formula & symmetry & case & method & result \\
\hline
VRu$_2$Zn & Fm$\bar{3}$m, no. 225 & - & r2SCAN & calculated E$_{gap}$ 0.0 eV \\
InAl$_2$B$_2$As$_5$ & P1, no. 1 & P1 atomic arrangement with 63% mixed pairs & HSE06 & theoretical density 4.781 g/cm³; mean nearest-neighbour (NN) spacing 2.214 Å; a-axis lattice constant 6.597 Å; unit cell dimension b 6.605 Å; unit-cell edge length c 10.12 Å \\